First-principles data

| Formula | Symmetry | System | Functional | avg. distance from Si to its 6 NNs [angstrom] |
|---|---|---|---|---|
| RuPtNi2Si2Ge2 | No. 1 | 2/2 SL | DFT (PBEsol) | 2.396 |